Calculated properties

| Formula | Symmetry | Case | Method | Remark | Result |
|---|---|---|---|---|---|
| Al2 La1 Zn2 | P4/mmm, tetragonal | on the lattice of SrZn2Al2 | r2SCAN | - | mean NN distance 2.722 Å; La-site bond length averaged over the 16 nearest neighbours 3.400 Å |
| Al1 Ca1 Ga1 S4 | P4/nbm, tetragonal | on the lattice of SrGaAlS4 | HSE06 | - | mean NN distance 2.388 Å; Ca-site bond length averaged over the 8 nearest neighbours 3.150 Å |
| N6 P1 Ta1 Zn4 | Cm, monoclinic | on the lattice of Zn4AsPN6 | HSE06 | - | mean NN distance 1.807 Å; Ta-site bond length averaged over the 4 nearest neighbours 1.922 Å |
| Ga4 N3 P1 | Cm, monoclinic | on the lattice of Al4N3P | r2SCAN | - | mean NN distance 1.973 Å; average distance from the Ga site to the atoms in its nearest-neighbour shell 1.968 Å |
| copper germanium sulfide | Imm2, orthorhombic | on the lattice of Cu2GeSe3 | r2SCAN | - | mean NN distance 2.350 Å; S-site bond length averaged over the 4 nearest neighbours 2.414 Å |
| Al2 Ga1 N3 | P-3m1, trigonal | +3.6% shear strain between [0001] and [1-100] | r2SCAN | - | mean NN distance 2.009 Å; shortest Al–X distance (X in the first shell) 2.001 Å; longest Al–neighbour distance in the first coordination sphere 2.053 Å |
| C2 Hf3 N2 Ti1 | Pmm2, orthorhombic | on the lattice of Hf3ZrC2N2 | r2SCAN | - | mean NN distance 2.270 Å; Ti-site bond length averaged over the 6 nearest neighbours 2.305 Å |
| Ag1 Au5 | P-62m, hexagonal | +1.5% shear strain between [0001] and [11-20] | r2SCAN | - | mean NN distance 2.896 Å; shortest Au–X distance (X in the first shell) 2.896 Å; longest Au–neighbour distance in the first coordination sphere 2.957 Å |
| ordered MgAs0.5P3.5 | P1, triclinic | +2% biaxial strain in the (001) plane, other dimensions held | HSE06 | - | mean NN distance 2.295 Å; shortest As–X distance (X in the first shell) 2.305 Å; longest As–neighbour distance in the first coordination sphere 2.311 Å |
| Bi2 Ge2 O7 | C2/m, monoclinic | on the lattice of Bi2Si2O7 | HSE06 | - | mean NN distance 1.824 Å; Ge-site bond length averaged over the 4 nearest neighbours 1.729 Å |
| P1 Pt4 Si1 | R-3m, rhombohedral | on the lattice of Rh4SiP | r2SCAN | - | mean NN distance 2.388 Å; average distance from the Pt site to the atoms in its nearest-neighbour shell 2.554 Å |
| hexagonal germania | - | - | HSE06 | doubtful: two programs disagree under PBEsol | mean NN distance 1.739 Å |
| C1 Zn2 | P63/mmc, hexagonal | on the lattice of Al2C | r2SCAN | - | mean NN distance 2.081 Å; Zn-site bond length averaged over the 3 nearest neighbours 2.081 Å |
| Al1 As3 Ga1 In1 | Imm2, orthorhombic | on the lattice of InGaAlP3 | r2SCAN | - | mean NN distance 2.404 Å; As-site bond length averaged over the 4 nearest neighbours 2.431 Å |
| In2Ga2TiN5 | R3m | on the lattice of In2Ga2AlN5 | r2SCAN | - | mean NN distance 1.970 Å; Ti-site bond length averaged over the 4 nearest neighbours 1.995 Å |
| Ca1 Cl1 Se1 Tl1 | R3m, rhombohedral | on the lattice of CaTlSeBr | r2SCAN+rVV10 | - | mean NN distance 2.917 Å; Cl-site bond length averaged over the 3 nearest neighbours 2.831 Å |
| Lu2N | P-3m1 | on the lattice of Y2N | r2SCAN | - | mean NN distance 2.415 Å; Lu-site bond length averaged over the 3 nearest neighbours 2.415 Å |
| Ca1 Cu4 P2 | R-3m, rhombohedral | +1% biaxial strain in the (0001) plane, other dimensions held | r2SCAN | - | mean NN distance 2.435 Å; shortest P–X distance (X in the first shell) 2.336 Å; longest P–neighbour distance in the first coordination sphere 2.350 Å |
| Ba2Rh | Fm-3m | on the lattice of Sr2Rh | PBEsol | - | mean NN distance 3.121 Å; Ba-site bond length averaged over the 4 nearest neighbours 3.121 Å |
| beta-bismuth tetratitanate | - | +1% uniaxial strain along [010], other dimensions held | HSE06 | - | mean NN distance 1.938 Å; shortest Ti–X distance (X in the first shell) 1.783 Å; longest Ti–neighbour distance in the first coordination sphere 2.269 Å |
| C4 Hf1 Mo3 | Cmmm, orthorhombic | on the lattice of HfTa3C4 | r2SCAN | - | mean NN distance 2.232 Å; Mo-site bond length averaged over the 6 nearest neighbours 2.240 Å |
| rocksalt tantalum monocarbide | - | +1.6% biaxial strain in the (110) plane, other dimensions held | r2SCAN | - | mean NN distance 2.249 Å; shortest C–X distance (X in the first shell) 2.249 Å; longest C–neighbour distance in the first coordination sphere 2.267 Å |
| ZrSi2 | P6422 | on the lattice of TaSi2 | r2SCAN | - | mean NN distance 2.564 Å; Zr-site bond length averaged over the 10 nearest neighbours 2.699 Å |
| As4 Cd1 Ga4 S1 | R3m, rhombohedral | on the lattice of ZnGa4As4S | r2SCAN | - | mean NN distance 2.402 Å; Cd-site bond length averaged over the 4 nearest neighbours 2.529 Å |